DFT results

AlGa7N6P2 (space group P3m1), S on the P site (next to 1 Al and 3 Ga), substituted fraction x = 1/8; r2SCAN; density of states within about 0.4 eV of the Fermi energy 0.061 states/eV per atom
CaPd2Sb (space group Pnma), Zr substituting for Ca, 1 in 8; r²SCAN+SOC; density of states within about 0.4 eV of the Fermi energy 0.322 states/eV per atom
AlB4Mn3 (space group Pmmm), C on the B site (8-fold site), substituted fraction x = 1/16; r2SCAN (remark: doubtful: the cells may be in different spin or electronic states, so their differences needn't come from the stated change); density of states within about 0.4 eV of the Fermi energy 0.463 states/eV per atom; electron spin polarization in an energy window around EF -36.37 %; total spin magnetic moment of the cell 27.76 Bohr magnetons; largest single-site spin moment (m_max) 2.561 Bohr magnetons
RhTi3Zn2 (space group P4mm), Li on the Zn site (next to 1 Rh, 9 Ti and 4 Zn), substituted fraction x = 1/8; PBEsol; density of states within about 0.4 eV of the Fermi energy 0.806 states/eV per atom
Nb2Ru7Ta2Ti3 (space group Pm); TM; density of states within about 0.4 eV of the Fermi energy 0.559 states/eV per atom
CaPt2Y (space group P4/mmm), neutral Y on the Pt site, 32 atoms/cell; PBEsol; density of states within about 0.4 eV of the Fermi energy 0.491 states/eV per atom
Ag4Au5 (space group I4/mmm), Ga on the Au site (next to 4 Ag and 8 Au), substituted fraction x = 1/15; PBEsol (remark: doubtful); density of states within about 0.4 eV of the Fermi energy 0.304 states/eV per atom
CGe2 (space group P21), neutral Ge-site vacancy (next to 2 C), 24 atoms/cell; optB86b-vdW; density of states within about 0.4 eV of the Fermi energy 0.206 states/eV per atom
NiRhSb2Ti2 (space group R3m), neutral Ni-site vacancy, 24 atoms/cell; PBEsol; density of states within about 0.4 eV of the Fermi energy 0.610 states/eV per atom
BSSe2Y4 (space group Cmmm); HSEsol; density of states within about 0.4 eV of the Fermi energy 0.221 states/eV per atom; G_VRH 59.64 GPa; E_Hill 145.8 GPa; ΔH_mix relative to Y4BSe3 (Cmmm) and Y4BS3 (Cmmm) 46.35 meV atom⁻¹; isotropic Poisson ratio (VRH) 0.223; polycrystalline longitudinal elastic wave velocity vl 5.605 km/s
N6Nb5Ta3 (space group Amm2); PBEsol; density of states within about 0.4 eV of the Fermi energy 0.368 states/eV per atom; G_VRH 153.0 GPa; E_Hill 394.6 GPa; highest Γ-point phonon frequency of the simulation cell 625.4 cm-1; ΔH_mix relative to Nb4N3 (I4/mmm) and Ta4N3 (I4/mmm) -2.731 meV atom⁻¹; isotropic Poisson ratio (VRH) 0.290
hafnium disilicide (space group C2/c); HSE12s; density of states within about 0.4 eV of the Fermi energy 0.221 states/eV per atom
MoNi2Si2 (space group P4/mbm), As on the Si site, substituted fraction x = 1/12; PBEsol; density of states within about 0.4 eV of the Fermi energy 0.303 states/eV per atom
As2Ga3In4Sb5 (space group P1), neutral In on the As site (next to 4 Ga and 2 In), 28 atoms/cell; PBEsol; density of states within about 0.4 eV of the Fermi energy 0.472 states/eV per atom
spinel FeS4Yb2, neutral Fe-site vacancy, 28 atoms/cell; PBEsol (remark: doubtful); density of states within about 0.4 eV of the Fermi energy 2.445 states/eV per atom; electron spin polarization in an energy window around EF 56.51 %; total spin magnetic moment of the cell 8.034 Bohr magnetons; largest single-site spin moment (m_max) 3.229 Bohr magnetons
(110)-oriented La3Pd surface (space group Cmcm), thickness t = 3.7 Å; r²SCAN+SOC; density of states within about 0.4 eV of the Fermi energy 2.000 states/eV per atom
orthorhombic molybdenum hemicarbide, B on the C site, substituted fraction x = 1/8; PBEsol; density of states within about 0.4 eV of the Fermi energy 0.548 states/eV per atom
RuAl12 (space group Im-3), neutral Ru-on-Al antisite, 26-atom cell; HSE06; density of states within about 0.4 eV of the Fermi energy 0.279 states/eV per atom
Au2PtY (space group I-4m2); PBEsol; density of states within about 0.4 eV of the Fermi energy 0.314 states/eV per atom
full-Heusler Co2MnSi, Pd on the Si site, substituted fraction x = 1/8; MS-PBEl; density of states within about 0.4 eV of the Fermi energy 0.427 states/eV per atom; electron spin polarization in an energy window around EF 37.78 %; total spin magnetic moment of the cell 41.68 Bohr magnetons; largest single-site spin moment (m_max) 3.173 Bohr magnetons
Ca4Al3Si (space group Pmm2), Ga substituting for Si, 1 in 4; PBEsol; density of states within about 0.4 eV of the Fermi energy 0.615 states/eV per atom
CuNi4P3Y2 (space group P-4m2), neutral Y-site vacancy, 40 atoms/cell; SOGGA; density of states within about 0.4 eV of the Fermi energy 0.556 states/eV per atom
CrMo8 (space group I4/mmm); HISS; density of states within about 0.4 eV of the Fermi energy 0.421 states/eV per atom
AlCaGa3 (space group I4mm); r2SCAN; density of states within about 0.4 eV of the Fermi energy 0.203 states/eV per atom
Sb6Sc5Zr (space group C2/m); rVV10; density of states within about 0.4 eV of the Fermi energy 0.330 states/eV per atom
Ca2Ge4Pt3Zr (space group P-4m2), As on the Ge site (site 2 of 3), dopant: As, 12.5%; MS-B86bl; density of states within about 0.4 eV of the Fermi energy 0.424 states/eV per atom
AlZn3Zr4 (space group P4/mmm), neutral Al on the Zn site (site 1 of 2), 32 atoms/cell; HISS; density of states within about 0.4 eV of the Fermi energy 0.510 states/eV per atom
VIr4Ga3 (space group C2/m), Hg substituting for Ga (next to 8 Ir and 4 V), 1 in 12; OFR2; density of states within about 0.4 eV of the Fermi energy 0.450 states/eV per atom; electron spin polarization in an energy window around EF 5.25 %; total spin magnetic moment of the cell 0.161 Bohr magnetons; largest single-site spin moment (m_max) 0.052 Bohr magnetons
NbTiZn2 (space group P4/mmm), neutral Zn-site vacancy, 32 atoms/cell; r2SCAN; density of states within about 0.4 eV of the Fermi energy 0.710 states/eV per atom
InOY3 (space group P63/mmc); r²SCAN+rVV10; density of states within about 0.4 eV of the Fermi energy 0.805 states/eV per atom
Ge2Pd3Pt3Si (space group P3), neutral Ge-site vacancy (3-fold site), 27 atoms/cell; optB88-vdW; density of states within about 0.4 eV of the Fermi energy 0.368 states/eV per atom
RuTa2W2 (space group I4/mmm), neutral Ru on the Ta site, 25 atoms/cell; rMS-RPBEl; density of states within about 0.4 eV of the Fermi energy 0.655 states/eV per atom